r²SCAN run on BaCaCuGe (R3m) finished: density of states within about 0.2 eV of the Fermi energy = 0.745 states/eV per atom, average electron speed at the Fermi level = 2.993 10⁵ m/s, unscreened plasma energy averaged over polarisation directions = 2.684 eV, in-plane Drude plasma frequency = 3.069 eV, c-axis Drude plasma frequency = 1.665 eV, ρ × λ (directional average) = 25.70 10⁻¹⁶ Ω m²
AM05 run on AlIrW6 (Pm-3, no. 200) finished: computed bandgap energy = 0.0 eV
revTPSS run on ZrAlC2 (P4/mmm) finished: cell volume per atom = 12 Å³ per atom
MACE-MPA-0 (machine-learned potential) run on Al2Ga5SbAs6 (R3m, no. 160) (remark: without LO-TO splitting) finished: highest-frequency Γ mode without LO–TO splitting = 332 1/cm
HSE12s run on Ag2La4O (I4/mmm, no. 139) finished: computed bandgap energy = 0.0 eV
MACE-MPA-0 (machine-learned potential) run on V6RuMo (Amm2) finished: cell volume per atom = 14 Å³ per atom
PET-OMat-S (machine-learned potential) run on HfHgTe2 (P3m1) finished: heat of formation = -0.6 eV per atom
GGA-PBEsol run on CoRhTa2 (P4/mmm, no. 123) finished: density of states within about 0.2 eV of the Fermi energy = 0.905 states/eV per atom, Voigt–Reuss–Hill shear modulus = 80.73 GPa, modulus of elasticity (Hill average) = 218.9 GPa, elastic constant C11 = 392.5 GPa, elastic constant C12 = 160.9 GPa, elastic constant C13 = 192.5 GPa
GW (G0W0 from LDA) run on In2S3 (R-3c), +3% shear strain between [0001] and [1-100] finished: computed bandgap energy = 1.2 eV [experiment: unstrained In2S3 (β, I41/amd): band gap = 2.0 eV]
r²SCAN run on MoVNb2 (P4/mmm, no. 123) finished: resistivity–mean free path product in the basal plane = 5.003 10⁻¹⁶ Ω m², ρ × λ parallel to the c axis = 5.115 10⁻¹⁶ Ω m²
HSE run on TiNbHfN3 (P312, no. 149) finished: heat of formation = -1.3 eV per atom
GGA-PBEsol run on BaSiP2O8 (C2/m, no. 12) (remark: doubtful) finished: harmonic average of the effective mass of holes over crystal directions = 2.110 m_e